| Compound | Space group | System | Theory | Remark | Result |
|---|---|---|---|---|---|
| C4H16Cl6N2Pt | Immm, orthorhombic | uniaxial strain ∥ [100]: -1.6% | rVV10 | doubtful | hole effective mass (harmonic mean over directions) 4.874 mₑ |
| C6Al2Cl10N2S4 | P-1, triclinic | uniaxial strain ∥ [001]: -2% | rVV10 | - | hole effective mass (harmonic mean over directions) 2.295 mₑ; strain energy per atom 0.205 meV atom⁻¹; tension-positive uniaxial stress -0.141 GPa |
| GaNbO4 | Pnc2 | - | AM05 | doubtful | hole effective mass (harmonic mean over directions) 2.190 mₑ |
| Cd2BeS2Se | Imm2, orthorhombic | - | GLLB-SC | - | hole effective mass (harmonic mean over directions) 0.412 mₑ |
| C17H15NO4 | P1 | +2% biaxial strain in the (001) plane, other dimensions held | r2SCAN+D3(BJ) | doubtful | hole effective mass (harmonic mean over directions) 6.715 mₑ |
| KCO2H | Cmcm, orthorhombic | biaxial ε∥ = +1%, (100) plane | DFT-r2SCAN | - | hole effective mass (harmonic mean over directions) 2.486 mₑ; median photon energy hν for optical transitions 12.99 eV; strain energy per atom 0.071 meV atom⁻¹; average of the two in-plane principal stresses (tension taken as positive) 0.315 GPa |
| Cs4RbKP2 | P-62m | - | DFT-r2SCAN | - | hole effective mass (harmonic mean over directions) 1.696 mₑ |
| LiCd2GaS4 | I-4, tetragonal | biaxial ε∥ = +1.5%, (001) plane | mBEEF | - | hole effective mass (harmonic mean over directions) 0.687 mₑ |
| SnF4 | C2/c, monoclinic | at 4 GPa | HISS | doubtful | hole effective mass (harmonic mean over directions) 2.487 mₑ |
| BrI | Cmcm | - | rev-vdW-DF2 | doubtful: it relaxed to a cell whose proportions differ from the given one's by over 8% | hole effective mass (harmonic mean over directions) 0.433 mₑ |
| LiSr2AuO4 | P4/mmm, tetragonal | biaxial ε∥ = -2%, (001) plane | TASK | - | hole effective mass (harmonic mean over directions) 1.305 mₑ |
| BaCaZr2O6 | Amm2, orthorhombic | - | DFT-PBEsol | doubtful | hole effective mass (harmonic mean over directions) 1.823 mₑ |
| BaSr2Ti3O9 | P-3m1 | +1.6% biaxial strain in the (0001) plane | DFT-PBEsol | - | hole effective mass (harmonic mean over directions) 1.195 mₑ; strain energy per atom 6.757 meV atom⁻¹; average of the two in-plane principal stresses (tension taken as positive) 5.777 GPa |
| Sr2CdZnO2S2 | P3m1, trigonal | - | DFT (LDA) | - | hole effective mass (harmonic mean over directions) 0.559 mₑ |
| double perovskite Ba2ScNbO6 | Fm-3m | - | DFT-HSE06 | doubtful | hole effective mass (harmonic mean over directions) 1.323 mₑ |
| SrPbCl6 | R-3m | on the lattice of SrPtCl6 | DFT-PBEsol | doubtful | hole effective mass (harmonic mean over directions) 0.642 mₑ |
| C13H10N4O5 | C2, monoclinic | at 0.5 GPa | HSE06+D3(BJ) | doubtful | hole effective mass (harmonic mean over directions) 3.097 mₑ |
| MgCdZn4Te6 | P3m1, trigonal | - | DFT-PBEsol | - | hole effective mass (harmonic mean over directions) 0.291 mₑ |
| MgCd3SSe3 | P3m1 | - | DFT-PBEsol | - | hole effective mass (harmonic mean over directions) 0.279 mₑ; polycrystalline shear modulus in the Voigt-Reuss-Hill approximation 15.15 GPa; E_Hill 41.46 GPa; c11 74.30 GPa; c12 44.92 GPa |
| AgGaO2 | P3m1 | - | DFT-PBEsol | - | hole effective mass (harmonic mean over directions) 2.704 mₑ |
| C16H10HgN4O2 | P-1, triclinic | at 4.5 GPa | rVV10 | - | hole effective mass (harmonic mean over directions) 1.197 mₑ |
| Pb2BiTaO6 | C2/m, monoclinic | biaxially strained by -3% in the (100) plane, cell otherwise fixed | DFT-PBEsol | - | hole effective mass (harmonic mean over directions) 0.463 mₑ; average of the two in-plane principal stresses (tension taken as positive) -11.48 GPa |
| Pb3Cd2S5 | I4/mmm, tetragonal | - | DFT-r2SCAN | - | hole effective mass (harmonic mean over directions) 0.262 mₑ |
| Ti2RuNiBi2 | I-42d, tetragonal | - | mBJ | - | hole effective mass (harmonic mean over directions) 0.724 mₑ |
| C12H14N4O6Zn | P-1, triclinic | at 2 GPa | SG4 | doubtful | hole effective mass (harmonic mean over directions) 2.466 mₑ |
| CO2-III | Cmce | at 6 GPa | rVV10 | - | hole effective mass (harmonic mean over directions) 2.067 mₑ |
| Na5H4F | R-3m, rhombohedral | biaxial ε∥ = -1%, (0001) plane | DFT-r2SCAN | - | hole effective mass (harmonic mean over directions) 2.288 mₑ; strain energy per atom 0.553 meV atom⁻¹; average of the two in-plane principal stresses (tension taken as positive) -0.696 GPa |
| GeSSe | Ima2 | on the lattice of SiSSe | r2SCAN+D3(BJ) | - | hole effective mass (harmonic mean over directions) 1.843 mₑ |
| LaTaN2O | Fmmm, orthorhombic | - | SCAN | - | hole effective mass (harmonic mean over directions) 0.306 mₑ |
| BaPb3S4 | P4/mmm, tetragonal | - | AM05 | - | hole effective mass (harmonic mean over directions) 0.157 mₑ |
| Sc2S3 | Fddd | at 1 GPa | DFT-PBEsol | - | hole effective mass (harmonic mean over directions) 0.414 mₑ |
| SrCaPd2O6 | Amm2, orthorhombic | uniaxial strain ∥ [010]: -1.6% | TASK | - | hole effective mass (harmonic mean over directions) 2.129 mₑ |